CdSnSeTe in P6_3mc by r2SCAN+rVV10 → formation energy -0.3 eV atom⁻¹
Y3Ru4Sb in R-3m by SevenNet-0 (machine-learned potential) → formation energy -0.3 eV atom⁻¹
cubic tungsten carbide by MS1 → formation energy 0.5 eV atom⁻¹ [observed: WC (P-6m2): formation enthalpy = -41 kJ/mol (298 K)]
strontium carbide (SrC2) in P-1, initial space group P-1, form 2 by DFT-PBEsol → formation energy 0.1 eV atom⁻¹ [observed: SrC2 (tetragonal, I4/mmm): formation enthalpy = -84.5 kJ/mol (298 K)]
WMo2CrC4 in Imm2, Imm2 ordering, 67% unlike pairs by optB88-vdW (remark: doubtful: it includes the strain energy of another functional's geometry) → formation energy -0.2 eV atom⁻¹
La2ZnSb4 in P-4m2 by PET-MAD-S 1.6 (machine-learned potential) → formation energy -0.9 eV atom⁻¹
MnPt6Ni in P4/mmm by DFT-HSE06 (remark: doubtful: it includes the strain energy of another functional's geometry) → formation energy -0.4 eV atom⁻¹
ScPt6Ga in P4/mmm by SevenNet-l3i5 (machine-learned potential) → formation energy -0.8 eV atom⁻¹